Au1 I4 Li3 in Amm2, orthorhombic
functional: PET-OMat-S (machine-learned potential)
average volume per atom: 33.6 Å^3/atom